Simulation summary

Compound & Symmetry & Functional & Density of states N(E) averaged over approximately E$_{F}$ ± 0.4 eV [states/eV per atom] \\
\hline
Au$_{6}$Sn$_{2}$Bi$_{3}$Sb & Amm2 & DFT-HSE06 & 0.355 \\